Computed values

rev-vdW-DF2 gives a freestanding sheet of ordered InTe0.5Se0.5 in P6_3mc, #186 (1 layer) a reciprocal of the direction-averaged inverse hole effective mass of 0.222 m_e.

PW91 predicts that InScGaYN4 in Pmm2, #25 (remark: doubtful) has a reciprocal of the direction-averaged inverse hole effective mass of 0.572 m_e.

DFT (PBE) predicts that ordered Mg0.5Zn0.5Si0.5Ge0.5O3 in R3, #146 (remark: doubtful) has a reciprocal of the direction-averaged inverse hole effective mass of 2.917 m_e.

DFT-LDA gives a freestanding sheet of As2S3 (diarsenic trisulfide) a reciprocal of the direction-averaged inverse hole effective mass of 0.665 m_e.